harmonic transition-state theory on RPBE//rev-vdW-DF2 predicts that the reaction CH3C(CH)CH* → CH3CCH* + CH* on Al/Rh-terminated RhAl(110) (remark: the saddle has no imaginary mode on a rigid slab; the barrier may be too low, as DFT didn't follow the whole path) has a log10 of the forward rate constant in s⁻¹ (200 °C) of -0.3, a log10 of the forward rate constant in s⁻¹ (300 °C) of 2.1, a log10 of the forward rate constant in s⁻¹ (400 °C) of 3.8 and a log10 of the backward rate constant in s⁻¹ (300 °C, per site at unit coverages) of 2.9.
harmonic transition-state theory on RPBE//rev-vdW-DF2 predicts that SiCl(CH₃)₂(a) → SiClCH₃(a) + CH₃(a) on the ruthenium (0001) surface has a log10 of the forward rate constant in s⁻¹ (200 °C) of 7.4, a log10 of the forward rate constant in s⁻¹ (300 °C) of 8.3, a log10 of the forward rate constant in s⁻¹ (400 °C) of 8.8 and a log10 of the backward rate constant in s⁻¹ (300 °C, per site at unit coverages) of 5.9.